{"compound": "a free-standing (001) film of 2 cation layers cut from tetragonal (P42/nmc) HfO2", "system": "indexed on a 3.6 × 3.6 × 5.2 Å cell, with 2 H2O taken up on each face per 25 Å² cell", "method": "one-shot HSE06 on r²SCAN+rVV10 orbitals and geometries", "remark": "not checked against measurements; the film left that phase as it relaxed, and what it became depends on the search; sensitive to the arrangement of H; the k-mesh can miss a band edge", "ionization energy averaged over both surfaces [eV]": 6.42, "χ (mean of both faces) [eV]": 0.71, "computed energy gap (counting any surface states) [eV]": 5.70}
{"compound": "a free-standing (001) film of 6 cation layers cut from anatase (I41/amd) TiO2", "system": "2×2 cell, with 3 × (O replaced by 2 F) on each face per 57 Å² cell", "method": "r²SCAN+rVV10", "remark": "not checked against measurements; the k-mesh can miss a band edge", "ionization energy averaged over both surfaces [eV]": 8.99, "χ (mean of both faces) [eV]": 6.41, "computed energy gap (counting any surface states) [eV]": 2.58}
{"compound": "freestanding ZrO₂ membrane with (011) faces and 7 cation layers, derived from the antipolar orthorhombic Pbca polymorph", "system": "bare slab, Miller indices for a 10.1 × 5.3 × 5.1 Å cell", "method": "one-shot HSE06 on r²SCAN+rVV10 orbitals and geometries", "remark": "not checked against measurements; the k-mesh can miss a band edge", "ionization energy averaged over both surfaces [eV]": 7.42, "χ (mean of both faces) [eV]": 2.05, "computed energy gap (counting any surface states) [eV]": 5.36}
{"compound": "(101̄0) slab in vacuum with 6 cation layers cleaved from bulk wurtzite AlN (space group P6_3mc)", "system": "clean surface", "method": "HSE06 on r²SCAN+rVV10 geometries", "remark": "not checked against measurements; the k-mesh can miss a band edge", "ionization energy averaged over both surfaces [eV]": 6.33, "χ (mean of both faces) [eV]": 2.36, "computed energy gap (counting any surface states) [eV]": 3.97}